Calculated properties

Formula & Symmetry & Functional & Remark & Formation energy [eV atom⁻¹] \\
\hline
CaMgPCl & R-3m & vdW-DF3-opt1 & - & -1.6 \\
Fe2Pt3Ni & C2/m & PET-OMat-S (machine-learned potential) & - & -0.2 \\
BiSbS2O6F2 & Pm & DFT (LDA) & - & -1.6 \\
Hg2Ge2P3Sb & C2 & mBEEF & - & 0.1 \\
Zr2AlC & R3m & r2SCAN+SOC & doubtful: it includes the strain energy of another functional's geometry & -0.8 \\
BaAu3Si & Pm-3m & DFT (r2SCAN) & - & -0.5 \\
LiSrAs & P4/nmm & SOGGA & - & -1.0 \\
ZnGa3Si4 & Imm2 & DFT (LDA) & doubtful: it includes the strain energy of another functional's geometry & 0.3 \\
BaY & Cmmm & WC & - & 0.2 \\
TiMo5Sb2 & P-4m2 & hybrid DFT (HSE06) & - & -0.1 \\
lead metatantalate & C2/m & SevenNet-l3i5 (machine-learned potential) & - & -2.5 \\
AgCu & P6_3/mmc & BEEF-vdW & - & 0.3 \\